Computed values

| Crystal | Space group | Functional | Remark | Result |
|---|---|---|---|---|
| HfNiPb | No. 216 | HSE06 | - | calculated smallest valence-to-conduction band separation at the same k-point 1.53 eV; calculated band gap with SOC 0.31 eV |
| Ba2CaO2Br2 | No. 139 | r²SCAN | - | calculated smallest valence-to-conduction band separation at the same k-point 3.65 eV |
| Zn2PtO4 | No. 13 | HSE06 | - | calculated smallest valence-to-conduction band separation at the same k-point 3.02 eV |
| TlTbS2 | R-3m | HSE06 | 4f levels left out | calculated smallest valence-to-conduction band separation at the same k-point 3.18 eV; calculated band gap with SOC 2.00 eV |
| CdIn2SnN4 | No. 121 | HSE06+D3 | - | calculated smallest valence-to-conduction band separation at the same k-point 0.63 eV; calculated band gap with SOC 0.63 eV; ρ 7.11 g cm⁻³; E_hull (compound itself excluded from the hull) 110 meV atom⁻¹ |
| Ge5As4 | No. 12 | HSE06 | - | calculated smallest valence-to-conduction band separation at the same k-point 1.97 eV; calculated band gap with SOC 1.89 eV |
| NaAlSi2C3 | P42/mmc | HSE06 | - | calculated smallest valence-to-conduction band separation at the same k-point 1.64 eV |
| HgZn3Te4 | I-42m | HSE06 | - | calculated smallest valence-to-conduction band separation at the same k-point 1.63 eV |